Calculated properties

| Formula | Symmetry | Functional | Formation enthalpy [eV per atom] |
|---|---|---|---|
| monoclinic Pt2Br5ClI2 | Cm, no. 8 | r2SCAN+D3(BJ) | -0.52 |